Crystal  Symmetry  Theory  Colour CIELAB (L*)  Colour CIELAB (a*)  Colour CIELAB (b*)  Colour CIELAB (C*)
HfTiCSe  P-3m1  r2SCAN meta-GGA  72  1  14  14
Sr3Zn7Al2  No. 166  r2SCAN meta-GGA  85  3  2  3
Ba2Pd4GaSn  No. 164  r2SCAN meta-GGA  73  -1  2  2
Rh5PdAl4  No. 123  r2SCAN meta-GGA  79  3  4  5
FeCoAl2  No. 51  r2SCAN meta-GGA  76  -3  7  7
Zr6TiGa2  No. 189  r2SCAN meta-GGA  80  -1  6  6
La2Rh4Ga3Ge  No. 115  r2SCAN meta-GGA  79  -1  4  4
ScZrRhIr  No. 216  r2SCAN meta-GGA  70  4  8  9
Ca4ScGa5  No. 123  r2SCAN meta-GGA  81  -1  5  5
Ti4NbIn3  No. 139  r2SCAN meta-GGA  80  -2  6  6
La4Rh3Si  Pmm2  r2SCAN meta-GGA  79  1  2  3
Sc2TiIr3  P4/mmm  r2SCAN meta-GGA  76  6  4  7